First-principles data

1. one oxygen atom introduced into the amorphous ZrB2 structure, 1 cell, minimum-energy site, neighbor distances d(Zr) = 2.07, 2.08, 2.08, 2.10 Å, excl. ZPE: r²SCAN (remark: not checked against measurements; a cell of the glass isn't fully settled; a learned potential made the glass) dissolution energy per atom from gaseous triplet O2 at the most stable site -4.04 eV
2. one carbon atom introduced into the amorphous Ta2N structure, in one cell, at the most stable site, with nearby atoms Ta 2.18, Ta 2.21, Ta 2.29, Ta 2.41, Ta 2.43, Ta 2.53, Ta 2.73 Å away, without zero-point energy: RPBE on rescaled r2SCAN geometries (remark: not checked against measurements; a most stable site has a host atom moved to another place, and a lower one may have been missed; a learned potential made the glass) lowest-energy-site solution energy per atom vs. diamond -1.09 eV
3. one carbon atom introduced into the amorphous MoN structure, zero-point energy omitted, average of the model structures: RPBE on rescaled r2SCAN geometries (remark: not checked against measurements; a most stable site has a host atom moved to another place, and a lower one may have been missed; a learned potential made the glass) lowest-energy-site solution energy per atom vs. diamond 0.21 eV
4. one nitrogen atom introduced into the amorphous W36Si14N50 structure, in one cell, at the most stable site, with nearby atoms Si 1.69, W 1.87, W 2.17 Å away, without zero-point energy: r²SCAN (remark: not checked against measurements; a learned potential made the glass) solution energy E_sol at the lowest-energy site (per atom, referenced to N2 gas) -1.46 eV
5. one carbon atom introduced into the amorphous WN structure, one simulation cell, preferred (lowest-energy) site, with W at 2.05, 2.07, 2.09, 2.16, 2.22 Å, ZPE neglected: PBEsol on rescaled r2SCAN geometries (remark: not checked against measurements; a most stable site has a host atom moved to another place, and a lower one may have been missed; a learned potential made the glass) lowest-energy-site solution energy per atom vs. diamond 0.20 eV
6. one fluorine atom introduced into the amorphous Ru70Ta30 structure, in one cell, at the most stable site, with nearby atoms Ta 2.22, Ta 2.28, Ta 2.29, Ta 2.29, Ru 2.41 Å away, without zero-point energy: RPBE on rescaled r2SCAN geometries (remark: not checked against measurements; a most stable site has a host atom moved to another place, and a lower one may have been missed; a learned potential made the glass) solution energy E_sol at the lowest-energy site (per atom, referenced to F2 gas) -1.48 eV
7. one oxygen atom introduced into the amorphous Ru80P20 structure, zero-point energy omitted, average of the model structures: RPBE on rescaled r2SCAN geometries (remark: not checked against measurements; a most stable site has a host atom moved to another place, and a lower one may have been missed; a learned potential made the glass) dissolution energy per atom from gaseous triplet O2 at the most stable site -0.20 eV
8. one boron atom introduced into the amorphous TaN structure, one cell, most favorable site, Ta–2.18/2.21/2.21/2.25/2.30/2.37 Å, ZPE neglected: RPBE on rescaled r2SCAN geometries (remark: not checked against measurements; a most stable site has a host atom moved to another place, and a lower one may have been missed; a learned potential made the glass) solution energy per solute atom at the energetically preferred site, with respect to α-rhombohedral boron -0.68 eV
9. one sulfur atom introduced into the amorphous Ru50Ta50 structure, zero-point energy omitted, average of the model structures: PBEsol on rescaled r2SCAN geometries (remark: not checked against measurements; a learned potential made the glass) dissolution energy per atom from gaseous triplet S2 at the most stable site -2.30 eV
10. one nitrogen atom introduced into the amorphous W4N structure, one simulation cell, preferred (lowest-energy) site, with W at 2.03, 2.04, 2.05, 2.05, 2.16 Å, ZPE neglected: r²SCAN (remark: not checked against measurements; a learned potential made the glass) solution energy E_sol at the lowest-energy site (per atom, referenced to N2 gas) -1.58 eV
11. one oxygen atom introduced into the amorphous Cu50Ta50 structure, 1 cell, minimum-energy site, neighbor distances d(Ta) = 2.02, 2.05, 2.09, 2.11 Å, excl. ZPE: r²SCAN (remark: not checked against measurements; a learned potential made the glass) dissolution energy per atom from gaseous triplet O2 at the most stable site -4.08 eV
12. an extra C atom in amorphous Ta75Si25, in one cell, at the most stable site, with nearby atoms Ta 2.15, Ta 2.16, Ta 2.16, Ta 2.18, Ta 2.23, Ta 2.30 Å away, without zero-point energy: RPBE on rescaled r2SCAN geometries (remark: not checked against measurements; a learned potential made the glass) lowest-energy-site solution energy per atom vs. diamond -1.72 eV
13. one bromine atom introduced into the amorphous Ti35Si22N43 structure, one cell, deepest site, neighbors: Ti (2.62 Å), Ti (2.72 Å), Ti (2.74 Å), ZPE excluded: r²SCAN (remark: not checked against measurements; a site's energy may be too low, if the glass itself settled; a most stable site has a host atom moved to another place, and a lower one may have been missed; a learned potential made the glass) solution energy E_sol at the lowest-energy site (per atom, referenced to Br2 gas) -2.47 eV
14. an extra Br atom in amorphous TiSi, in one cell, at the most stable site, with nearby atoms Ti 2.53, Ti 2.56, Ti 2.56, Ti 2.62, Ti 2.70, Ti 2.71, Ti 3.23 Å away, without zero-point energy: PBEsol on rescaled r2SCAN geometries (remark: not checked against measurements; a site's energy may be too low, if the glass itself settled; a most stable site has a host atom moved to another place, and a lower one may have been missed; a learned potential made the glass) solution energy E_sol at the lowest-energy site (per atom, referenced to Br2 gas) -0.11 eV
15. one carbon atom introduced into the amorphous Ru80P20 structure, one cell, most favorable site, Ru–1.94/1.98/2.05/2.10/2.15/2.37 Å, ZPE neglected: PBEsol on rescaled r2SCAN geometries (remark: not checked against measurements; a learned potential made the glass) lowest-energy-site solution energy per atom vs. diamond 0.54 eV
16. one nitrogen atom introduced into the amorphous Ru70Ta30 structure, in one cell, at the most stable site, with nearby atoms Ta 2.00, Ta 2.03, Ta 2.05, Ru 2.21, Ru 2.29 Å away, without zero-point energy: PBEsol on rescaled r2SCAN geometries (remark: not checked against measurements; the glass itself settled at a site, which makes this unsure; a most stable site has a host atom moved to another place, and a lower one may have been missed; a learned potential made the glass) solution energy E_sol at the lowest-energy site (per atom, referenced to N2 gas) -0.82 eV
17. one hydrogen atom introduced into the amorphous Ta50C25N25 structure, one cell, deepest site, neighbors: Ta (1.91 Å), Ta (2.01 Å), Ta (2.02 Å), ZPE excluded: RPBE on rescaled r2SCAN geometries (remark: not checked against measurements; a learned potential made the glass) solution energy E_sol at the lowest-energy site (per atom, referenced to H2 gas) -0.37 eV
18. one argon atom introduced into the amorphous MoN structure, zero-point energy omitted, average of the model structures: r²SCAN (remark: not checked against measurements; the glass itself settled at a site, which makes this unsure; a most stable site has a host atom moved to another place, and a lower one may have been missed; a site's energy may be too low, if the glass itself settled; a learned potential made the glass) E_sol per atom at the most stable site, Ar gas reference 3.49 eV
19. one fluorine atom introduced into the amorphous Hf41Si11N48 structure, one amorphous cell, energetically most favourable site, Hf 2.10 Å, Hf 2.15 Å, N 2.67 Å nearby, zero-point energy excluded: RPBE on rescaled r2SCAN geometries (remark: not checked against measurements; a learned potential made the glass) solution energy E_sol at the lowest-energy site (per atom, referenced to F2 gas) -5.16 eV
20. an extra H atom in amorphous Ti42C17N41, mean over cells, without zero-point energy: r²SCAN (remark: not checked against measurements; a learned potential made the glass) solution energy E_sol at the lowest-energy site (per atom, referenced to H2 gas) -0.53 eV
21. one argon atom introduced into the amorphous TaN structure, in one cell, at the most stable site, with nearby atoms N 2.54, Ta 2.62, N 2.71, Ta 2.77, N 2.79, N 2.80, Ta 2.85, N 2.91, Ta 3.34 Å away, without zero-point energy: RPBE on rescaled r2SCAN geometries (remark: not checked against measurements; a most stable site has a host atom moved to another place, and a lower one may have been missed; a learned potential made the glass) E_sol per atom at the most stable site, Ar gas reference 3.90 eV
22. one argon atom introduced into the amorphous Ta2N structure, in one cell, at the most stable site, with nearby atoms Ta 2.65, Ta 2.84, N 2.88, N 2.89, Ta 2.93, N 3.02, Ta 3.10, Ta 3.13, Ta 3.23 Å away, without zero-point energy: PBEsol on rescaled r2SCAN geometries (remark: not checked against measurements; a site's energy may be too low, if the glass itself settled; a most stable site has a host atom moved to another place, and a lower one may have been missed; a learned potential made the glass) E_sol per atom at the most stable site, Ar gas reference 2.89 eV
23. one bromine atom introduced into the amorphous MoN structure, in one cell, at the most stable site, with nearby atoms Mo 2.49, Mo 2.54, Mo 2.57, N 2.64, Mo 2.81, N 2.83, N 2.83, N 2.86 Å away, without zero-point energy: RPBE on rescaled r2SCAN geometries (remark: not checked against measurements; the glass itself settled at a site, which makes this unsure; a most stable site has a host atom moved to another place, and a lower one may have been missed; a learned potential made the glass) solution energy E_sol at the lowest-energy site (per atom, referenced to Br2 gas) 0.89 eV
24. one carbon atom introduced into the amorphous TiN structure, zero-point energy omitted, average of the model structures: r²SCAN (remark: not checked against measurements; a site's energy may be too low, if the glass itself settled; a most stable site has a host atom moved to another place, and a lower one may have been missed; a learned potential made the glass) lowest-energy-site solution energy per atom vs. diamond -0.71 eV